Within PBEsol, V(La)[0] in BaLaFeO4 in I4mm, No. 107 (35-atom cell) is found to have a N(E) within ~0.4 eV of E_F of 0.352 states/eV per atom, a spin polarization P close to the Fermi level of -44.07 %, a net spin magnetization integrated over the cell of 18.8 Bohr magnetons and a largest on-site spin moment of 2.999 Bohr magnetons. Substitutional vanadium on the copper site (site 2 of 2) in famatinite-type Cu3AsSe4 (16.7% V) was studied in r2SCAN (remark: doubtful: the average over energy may be far from the value at the Fermi level itself, and can even change the other way), where its N(E) within ~0.4 eV of E_F equals 0.325 states/eV per atom. Within PBEsol, V(Ta)[0] (site 2 of 2) in Ta3PbS6 in P63/mcm, No. 193 (40-atom cell) is found to have a N(E) within ~0.4 eV of E_F of 0.340 states/eV per atom. Within r2SCAN, Ni2Cu2Al3 in R3m, No. 160 is found to have a N(E) within ~0.4 eV of E_F of 0.524 states/eV per atom. V(Au)[0] (4-fold site) in Ba2PdAu3Zn4 in P-4m2, No. 115 (30-atom cell) was studied in HSEsol, where its N(E) within ~0.4 eV of E_F equals 0.399 states/eV per atom. Within PBEsol, Pd(Ni) in Ni2GaSi in P4/mmm, No. 123 (1 in 16) is found to have a N(E) within ~0.4 eV of E_F of 0.275 states/eV per atom. Within r2SCAN, C substituting for N (next to 1 Hf and 5 Zr) in HfZr3N4 in C2/m (25% C) is found to have a N(E) within ~0.4 eV of E_F of 0.276 states/eV per atom. Within PBEsol, Ge(In) (9-fold site) in La5In3O in Fmmm, No. 69 (1 in 12) (remark: doubtful: the average over energy may be far from the value at the Fermi level itself, and can even change the other way) is found to have a N(E) within ~0.4 eV of E_F of 1.028 states/eV per atom. Within PBEsol, Lu(La) in LiLaSn2 in Cmcm, No. 63 (12.5% Lu) is found to have a N(E) within ~0.4 eV of E_F of 0.307 states/eV per atom. Within HSE12s, IrGe2 in C2/m, No. 12 (remark: doubtful) is found to have a N(E) within ~0.4 eV of E_F of 0.268 states/eV per atom. Ga(In) in Lu2Ni2In in P4/mbm, No. 127 (1 in 6) was studied in r2SCAN, where its N(E) within ~0.4 eV of E_F equals 0.645 states/eV per atom. Within OFR2, TiNb2N3 in P-6m2, No. 187 is found to have a N(E) within ~0.4 eV of E_F of 0.365 states/eV per atom. Within HISS+SOC, Nb(Ta) in TaB in Cmcm, No. 63 (25% Nb) is found to have a N(E) within ~0.4 eV of E_F of 0.171 states/eV per atom. Within PBEsol, Nb4W2Co8CuAg in Fmmm, No. 69 is found to have a N(E) within ~0.4 eV of E_F of 0.926 states/eV per atom and an E_mix (ref. Nb2WCo4Ag and Nb2WCo4Cu, both Pmmm) of 4.484 meV per atom. SrIr2In2 in I4/mmm was studied in optB88-vdW, where its N(E) within ~0.4 eV of E_F equals 0.532 states/eV per atom. Within HSE06, Ta substituting for Sc in Y2ScAg in P4/mmm (1 in 8) is found to have a N(E) within ~0.4 eV of E_F of 0.982 states/eV per atom. Ga(Mg)[0] in Mg2Ga5 in I4/mmm, No. 139 (28-atom cell) was studied in PBEsol (remark: doubtful), where its N(E) within ~0.4 eV of E_F equals 0.284 states/eV per atom. A neutral vanadium-on-iridium antisite defect in V6IrAl in Pm-3, No. 200 (32-atom cell) was studied in optB88-vdW, where its N(E) within ~0.4 eV of E_F equals 0.971 states/eV per atom. Ga(Cu) (next to 2 Ag, 6 Cu and 4 Pd) in Pd2AgCu5 in I4/mmm, No. 139 (1 in 20) was studied in r2SCAN, where its N(E) within ~0.4 eV of E_F equals 0.290 states/eV per atom. Within HSE06, N substituting for C in Hf4C2SbTe in P-6m2 (1 in 8) is found to have a N(E) within ~0.4 eV of E_F of 0.251 states/eV per atom. Zn(Al) in Ru3CuAl4 in P4/mmm, No. 123 (12.5% Zn) was studied in PBEsol, where its N(E) within ~0.4 eV of E_F equals 0.483 states/eV per atom. Within HSE12s, HfZr6N7 in C2/m is found to have a N(E) within ~0.4 eV of E_F of 0.272 states/eV per atom. Within HSEsol, NbCo2 in Fd-3m, No. 227 is found to have a N(E) within ~0.4 eV of E_F of 0.883 states/eV per atom. MgNb2Ir3 in P4/mmm was studied in r2SCAN+SOC, where its N(E) within ~0.4 eV of E_F equals 0.715 states/eV per atom.